{"compound": "Ni7Te4", "space_group": "Immm, no. 71", "method": "r2SCAN", "remark": "the magnetic order is undecided", "largest atomic moment [μB]": 0.42, "magnetisation [T]": 0.00, "size of the spin polarisation at Fermi level [%]": 0.00}
{"compound": "FeGa", "space_group": "P4/mmm, no. 123", "system": "(110) slab, slab: large", "method": "r2SCAN", "adsorption energy of F by r2SCAN [eV]": -0.53}
{"compound": "SrSiP2", "space_group": "C2/c, no. 15", "method": "r2SCAN", "energy of formation [eV per atom]": -0.84}
{"compound": "Pt4Si", "space_group": "R-3m", "method": "r2SCAN", "energy of formation [eV per atom]": -0.35}
{"compound": "CsTaWN4", "space_group": "P6_3, no. 173", "method": "r²SCAN+rVV10", "bulk modulus [GPa]": 41}
{"compound": "Sr5Ce2O8", "space_group": "Cmcm", "method": "HSE06", "calculated least direct gap [eV]": 2.43, "calculated band gap with spin-orbit coupling [eV]": 2.25}
{"compound": "claudetite I (arsenic trioxide)", "method": "r²SCAN+D4", "shear modulus [GPa]": 14, "Young's modulus [GPa]": 35, "experiment": "As2O3 (amorphous): shear modulus 4.5 GPa, Young's modulus 11.9 GPa"}
{"compound": "LiNd3CuTa(Te2O6)(SO4)4(TeO3)2", "space_group": "P1", "method": "r²SCAN+U", "density [g/cm³]": 5.11}
{"compound": "AgCu3O4", "space_group": "P-6m2, no. 187", "method": "r2SCAN", "bulk modulus [GPa]": 154}
{"compound": "BaAg2SiTe4", "space_group": "I222, no. 23", "method": "r²SCAN+rVV10", "density [g/cm³]": 5.88, "energy above competing phases [meV/atom]": 16, "cohesive energy [eV/atom]": 3.54}
{"compound": "lithium aluminum disulfide", "space_group": "I-42d, no. 122", "method": "DD-RSH-CAM", "calculated band gap [eV]": 5.58}
{"compound": "Pb12O17", "space_group": "P-1, no. 2", "method": "r2SCAN", "net moment [μB per atom]": 0.00}
{"compound": "MgIr2Sn2", "space_group": "P-3m1", "method": "r2SCAN", "density [g/cm³]": 11.42, "energy above competing phases [meV/atom]": 24, "cohesive energy [eV/atom]": 4.84, "states at Fermi level [per eV per atom]": 0.37}
{"compound": "BeSc2CO2", "space_group": "P6_3mc, no. 186", "system": "(20-21) slab", "method": "r2SCAN", "remark": "may be polar", "surface energy [J/m²]": 1.54}
{"compound": "CsOs12Si10As2", "space_group": "P4/mmm", "method": "r2SCAN", "net moment [μB per atom]": 0.00}
{"compound": "HfMoCo2Si2", "space_group": "Pmn2_1, no. 31", "method": "r²SCAN+rVV10", "net moment [μB per atom]": 0.00}
{"compound": "LiAsTeO6", "space_group": "P321, no. 150", "system": "(10-10) slab", "method": "HSE06, as a correction to r²SCAN+rVV10", "ionisation energy by HSE06 [eV]": 9.86}
{"compound": "Na2Mg5Al18O32F2", "space_group": "C2/m, no. 12", "method": "HSE06", "calculated least direct gap [eV]": 5.70}
{"compound": "Na2Ir3O9", "space_group": "Cmcm", "method": "r2SCAN", "shear modulus [GPa]": 43, "Young's modulus [GPa]": 109}
{"compound": "MgScInSe4", "space_group": "Imma, no. 74", "method": "r²SCAN+rVV10", "bulk modulus [GPa]": 63}
{"compound": "Hg6Ta3Pd2S6", "space_group": "P321", "system": "(0001) surface", "method": "r2SCAN", "remark": "perhaps lowered by a distortion", "surface energy [J/m²]": 0.19}
{"compound": "Ba3SnSi3Se", "space_group": "Cc, no. 9", "system": "(010) slab", "method": "r²SCAN+rVV10", "ionization potential [eV]": 3.31}
{"compound": "Ni2Sn", "space_group": "P63/mmc", "method": "r2SCAN", "density [g/cm³]": 9.61, "energy above competing phases [meV/atom]": 84, "cohesive energy [eV/atom]": 4.28, "states at Fermi level [per eV per atom]": 0.60}
{"compound": "Fe12CN2", "space_group": "P312, no. 149", "method": "r2SCAN", "largest atomic moment [μB]": 2.78, "magnetisation [T]": 2.30, "size of the spin polarisation at Fermi level [%]": 56, "lead of parallel spins over the best other order [meV per magnetic atom]": 47}